InGaAl2P4 in Pmm2 by evGW@r2SCAN → calculated largest eigenvalue gap in the neighborhood of the Fermi level 2.124 eV, calculated HOMO-LUMO gap 2.124 eV
Pb$_2$Ba in Pnma, no. 62 by HISS → calculated band gap 0.20 eV